DFT results

We ran r2SCAN meta-GGA on Al3Zr3C5 in P63/mmc and found that its Wulff shape elongation is 1, its Wulff shape flatness is 1.121, its area fraction of the dominant facet family in the Wulff shape is 54 %, its area-averaged γ of the equilibrium crystal shape (ECS) is 2.10 J/m2 and its formation energy at a particle size of 5 nm is -0.470 eV per atom.
We ran r2SCAN+rVV10 on Zn8TeSe7 in F-43m and found that its Wulff shape elongation is 1, its Wulff shape flatness is 1, its area fraction of the dominant facet family in the Wulff shape is 98 %, its area-averaged γ of the equilibrium crystal shape (ECS) is 0.52 J/m2, its formation energy at a particle size of 5 nm is -0.679 eV per atom and its sphericity (Wulff construction) is 0.91.